Calculated properties

At the r²SCAN level, AlCuPdZn (P4mm, No. 99) shows a heat of formation of -0.47 eV atom⁻¹.